Calculated properties

formula; case; theory; remark; result
C substituting for Si at the (113) twin boundary in C54 TiSi2; one solute atom per 0.72 nm², with a the shortest axis and c the longest; r2SCAN meta-GGA; "not checked against measurements; may depend strongly on the coverage; the fracture surfaces are metastable"; free-surface segregation energy from its most stable form, off the lattice sites beside an empty Si site, in bulk TiSi2 (negative if bound) (solute left where the cleavage finds it) -1.88 eV
non-crystalline Ga-Zn oxide of metal composition Ga:Zn = 2:1; "Ga atom (bonded to 5 O; to 4 O without the defect; 3.88 Å from the defect) at interstitial H (charge -1; as a hydroxyl; nearest metals Ga at 2.5 Å, Zn at 2.5 Å, Zn at 2.5 Å, Zn at 2.6 Å and Ga at 2.7 Å)"; HSE06 on r²SCAN geometries; "such values missed their lab check; a learned potential made the glass; metals trap two of the electrons; includes a lasting rearrangement of the glass"; ⁷¹Ga quadrupole coupling C_Q (eQV_zz/h) 20.6 MHz